First-principles data

crystal & symmetry & case & functional & result \\
\hline
In3AsSe3 & Cm, monoclinic & T = 300 K & r2SCAN+rVV10 & lattice thermal conductivity (a) 1.9 W/(m K); lattice thermal conductivity (b) 3.7 W/(m K); lattice thermal conductivity (c) 1.8 W/(m K) \\
CuGa2AsTe2 & I-4m2, tetragonal & T = 300 K & r2SCAN+rVV10 & frequency below which heat is carried (50%) 43 cm-1; frequency below which heat is carried (90%) 92 cm-1 \\